Computed values

Within HSE06 on r2SCAN geometries, an In atom (bonded to 5 O at 2.03 to 2.29 Å) in a-InGaO (In:Ga = 1:1) (non-defective cell, melt-quench realization 5) (remark: such values missed their lab check, which had only other elements; a learned potential made the glass) is found to have a quadrupole coupling C_Q of ¹¹⁵In of 218 MHz.